[r²SCAN+rVV10 with HSE06 band edges] platinum(111)/monolayer bismuth oxychloride contact (remark: this method failed a lab check: a barrier's change between two contacts, against spectra): φ_Bp = 2.98 eV